Within HSE06+SOC, CaIr$_2$P$_2$ (P3$_2$21) is found to have a undoped conductivity over relaxation time (a, 300 K) of 5.7e-05 ×10¹⁸ per Ω m s, a undoped conductivity over relaxation time (a, 600 K) of 0.043 ×10¹⁸ per Ω m s, a undoped conductivity over relaxation time (a, 900 K) of 0.46 ×10¹⁸ per Ω m s, a undoped conductivity over relaxation time (c, 300 K) of 7.3e-05 ×10¹⁸ per Ω m s, a undoped conductivity over relaxation time (c, 600 K) of 0.061 ×10¹⁸ per Ω m s and a undoped conductivity over relaxation time (c, 900 K) of 0.72 ×10¹⁸ per Ω m s.

Within DFT (r2SCAN), KCa2(HPO4)(H2PO4)3·2H2O (P1) (remark: without LO-TO splitting) is found to have a top optical phonon of 3621 cm-1.

BiInTeO6 (P-31c) (at 300 K) was studied in DFT (r2SCAN), where its lattice thermal conductivity equals 4.2 W/(m K), its isotopically pure lattice thermal conductivity equals 4.2 W/(m K), its lattice thermal conductivity in 100 nm grains equals 3.1 W/(m K), its lattice thermal diffusivity equals 1.8 mm²/s, its isochoric heat capacity equals 2.33 MJ/(m³ K) and its heat capacity weighted anharmonic linewidth percent of frequency equals 1.7.

Within r2SCAN+rVV10, Cs$_2$PSe$_5$ (P$\bar{1}$) (remark: without LO-TO splitting) is found to have a top optical phonon of 470 cm-1.